First-principles data

Q: What does r2SCAN+rVV10 give for Sr,Nb co-doped antipolar orthorhombic Pbca ZrO2 with 3.12% Sr and 6.25% Nb on the cation sites (stress-free, one quasi-random Zr29Nb2SrO64 cell)?
A: The effective number of nearest neighbors of Nb is 6.6, the mean bond distance of Nb to its bonded neighbours is 2.049 Å, the effective number of nearest neighbors of Zr is 6.8, the mean bond distance of Zr to its bonded neighbours is 2.149 Å, the effective number of nearest neighbors of Sr is 6.9 and the mean bond distance of Sr to its bonded neighbours is 2.392 Å.